Crystal & Space group & System & Method & Work function Φ [eV] \\
\hline
IrO2 & Pa-3 & (001) surface, 12.2 Å film & PBE & 5.51 \\